First-principles data

We ran ωB97M-V//ωB97X-D3(BJ) on the abstraction CoCl2(g) + SiCl3(g) → CoCl(g) + SiCl4(g) (remark: this method missed its lab check on activation energies; the saddle lies below the separated products) and found that its enthalpic barrier at 298 K from infinitely separated reactants along the triplet reaction path is -111.0 kJ/mol.

We ran ωB97M-V//ωB97X-D3(BJ) on the gas-phase oxidative addition IrCp + NH3 → IrH(NH2)Cp (remark: this method missed its lab check on activation energies; strong spin-orbit coupling is left out) and found that its enthalpic barrier at 298 K from infinitely separated reactants along the triplet reaction path is -69.5 kJ/mol.

When the gas-phase proton-transfer ligand exchange between SiH3N(CH3)2 and CH3SH forming SiH2(N(CH3)2)(SCH3) + H2 is calculated with ωB97M-V//ωB97X-D3(BJ) (remark: this method missed its lab check on activation energies), the enthalpy barrier at 298 K with respect to the free reactants on the singlet potential energy surface is 158.7 kJ/mol.

We ran PBE0-D3(BJ)//ωB97X-D3(BJ) on the gas-phase reaction of Ti(CH3CH(CH3)O)4 with Si2H6 to form Ti(CH3CH(CH3)O)3(SiH3) and SiH3OCH(CH3)2 (remark: not checked against measurements) and found that its enthalpy barrier at 298 K with respect to the free reactants on the singlet potential energy surface is 86.8 kJ/mol.

When the gas-phase reaction between Nb(CH3)3Cl2 and SiCl2 yielding the insertion product Nb(SiCl2CH3)(CH3)2Cl2 is calculated with PBE0-D3(BJ)//ωB97X-D3(BJ) (remark: the same calculation in ωB97M-V missed its lab check on activation energies; a lower saddle may exist), the enthalpy barrier at 298 K with respect to the free reactants on the singlet potential energy surface is 7.6 kJ/mol.

When the gas-phase ligand exchange GaF3 + Si(CH3)3(N(CH3)2) → Ga(N(CH3)2)F2 + SiF(CH3)3 is calculated with PBE0-D3(BJ)//ωB97X-D3(BJ) (remark: not checked against measurements), the enthalpy barrier at 298 K with respect to the free reactants on the singlet potential energy surface is -68.4 kJ/mol.

When the gas-phase abstraction Ir(EtCp)(CO)2 + O → Ir(cyclo[C(CH2CH2)CHCHCHCH])(CO)2 + OH is calculated with PBE0-D3(BJ)//ωB97X-D3(BJ) (remark: the same calculation in ωB97M-V missed its lab check on activation energies; the saddle lies below the separated products), the enthalpic barrier at 298 K from infinitely separated reactants along the triplet reaction path is -31.3 kJ/mol.

When the gas-phase protolysis WO(NH2)3Cl + NH3 → WO(NH2)4 + HCl is calculated with r2SCAN-D4//ωB97X-D3(BJ) (remark: the same calculation in ωB97M-V missed its lab check on activation energies; the saddle lies below the separated products), the enthalpy barrier at 298 K with respect to the free reactants on the singlet potential energy surface is 49.6 kJ/mol.

When the protonolysis reaction Mo(OH)2Cl3(g) + H2O(g) → Mo(OH)3Cl2(g) + HCl(g) is calculated with ωB97M-V//ωB97X-D3(BJ) (remark: this method missed its lab check on activation energies), the activation enthalpy ΔH‡ at 298 K for the doublet pathway from isolated reactants is 7.7 kJ/mol.

When the vapor-phase conversion of Mo(CH2CHCHCH2)2 and N2O to MoO(CH2CHCHCH2)2 and N2 via oxygen transfer is calculated with r2SCAN-D4//ωB97X-D3(BJ) (remark: the same calculation in ωB97M-V missed its lab check on activation energies; a far lower saddle may exist), the enthalpy barrier at 298 K with respect to the free reactants on the singlet potential energy surface is -52.1 kJ/mol.

We ran PBE0-D3(BJ)//ωB97X-D3(BJ) on the protonolysis reaction ZrCl4(g) + CH3CH2OH(g) → Zr(CH3CH2O)Cl3(g) + HCl(g) (remark: the same calculation in ωB97M-V missed its lab check on activation energies; the saddle lies below the separated products) and found that its enthalpy barrier at 298 K with respect to the free reactants on the singlet potential energy surface is -6.8 kJ/mol.

We ran r2SCAN-D4//ωB97X-D3(BJ) on the vapor-phase conversion of MoI4 to Mo(N(CH3)2)I3 by ligand exchange with SiH3N(CH3)2 (byproduct SiH3I) (remark: not checked against measurements) and found that its enthalpic barrier at 298 K from infinitely separated reactants along the triplet reaction path is 36.7 kJ/mol.

When the gas-phase protolysis MoCp2Cl2 + CH3OH → Mo(CH3O)Cp2Cl + HCl is calculated with r2SCAN-D4//ωB97X-D3(BJ) (remark: the same calculation in ωB97M-V missed its lab check on activation energies), the enthalpy barrier at 298 K with respect to the free reactants on the singlet potential energy surface is 85.3 kJ/mol.

We ran ωB97M-V//ωB97X-D3(BJ) on the ligand-exchange pathway from MoO2I2 + SiCl4 to MoO2ClI + SiCl3I in the gas phase (remark: not checked against measurements) and found that its enthalpy barrier at 298 K with respect to the free reactants on the singlet potential energy surface is 128.8 kJ/mol.

We ran r2SCAN-D4//ωB97X-D3(BJ) on the gas-phase protolysis Hf(CH3O)4 + PH3 → Hf(CH3O)3(PH2) + CH3OH (remark: the same calculation in ωB97M-V missed its lab check on activation energies; the saddle lies below the separated products) and found that its enthalpy barrier at 298 K with respect to the free reactants on the singlet potential energy surface is 85.1 kJ/mol.

We ran r2SCAN-D4//ωB97X-D3(BJ) on the protonolysis reaction TaI5 + CH3CH(CH3)OH → Ta(CH3CH(CH3)O)I4 + HI in the gas phase (remark: the same calculation in ωB97M-V missed its lab check on activation energies) and found that its enthalpy barrier at 298 K with respect to the free reactants on the singlet potential energy surface is -19.3 kJ/mol.

We ran PBE0-D3(BJ)//ωB97X-D3(BJ) on the protonolysis reaction Rh(CH2CHCH2)(CO)2(g) + CH3CH2OH(g) → Rh(CH3CH2O)(CO)2(g) + CH3CHCH2(g) (remark: the same calculation in ωB97M-V missed its lab check on activation energies; the saddle lies below the separated products) and found that its enthalpy barrier at 298 K with respect to the free reactants on the singlet potential energy surface is 43.8 kJ/mol.

When the protonolysis reaction SiF4(g) + H2O2(g) → SiF3OOH(g) + HF(g) is calculated with CCSD(T)//ωB97X-D3(BJ) (remark: the same calculation in ωB97M-V missed its lab check on activation energies), the enthalpy barrier at 298 K with respect to the free reactants on the singlet potential energy surface is 125.3 kJ/mol.

We ran PBE0-D3(BJ)//ωB97X-D3(BJ) on the gas-phase ligand exchange SiH3N(CH3)2 + SiH(CH3)3 → SiH4 + Si(CH3)3(N(CH3)2) (remark: not checked against measurements) and found that its enthalpy barrier at 298 K with respect to the free reactants on the singlet potential energy surface is 103.7 kJ/mol.

We ran PW6B95-D3(BJ)//ωB97X-D3(BJ) on the ligand-exchange pathway from Rh(CH2CHCH2)(CO)2 + In(CH3)3 to Rh(CH3)(CO)2 + In(CH2CHCH2)(CH3)2 in the gas phase (remark: not checked against measurements; the saddle lies below the separated products) and found that its enthalpy barrier at 298 K with respect to the free reactants on the singlet potential energy surface is 40.6 kJ/mol.

We ran ωB97M-V//ωB97X-D3(BJ) on the gas-phase protolysis Ti(N(CH3)2)3Cp + CH3OH → Ti(N(CH3)2)3(CH3O) + CpH (remark: this method missed its lab check on activation energies; part of the path wasn't followed, so the barrier may be higher) and found that its enthalpy barrier at 298 K with respect to the free reactants on the singlet potential energy surface is 64.9 kJ/mol.

We ran CCSD(T)//ωB97X-D3(BJ) on the ligand-exchange pathway from GaF3 + SiCl4 to GaClF2 + SiCl3F in the gas phase (remark: not checked against measurements; its basis overbinds saddles with such heavy atoms, so the barrier is probably too low) and found that its enthalpy barrier at 298 K with respect to the free reactants on the singlet potential energy surface is -7.6 kJ/mol.

We ran r2SCAN-D4//ωB97X-D3(BJ) on the gas-phase abstraction B(CH3)3 + CF3 → B(CH2)(CH3)2 + CHF3 (remark: the same calculation in ωB97M-V missed its lab check on activation energies) and found that its activation enthalpy ΔH‡ at 298 K for the doublet pathway from isolated reactants is 11.0 kJ/mol.

When the gas-phase protolysis BBr2F + HF → BBrF2 + HBr is calculated with r2SCAN-D4//ωB97X-D3(BJ) (remark: the same calculation in ωB97M-V missed its lab check on activation energies), the enthalpy barrier at 298 K with respect to the free reactants on the singlet potential energy surface is 27.3 kJ/mol.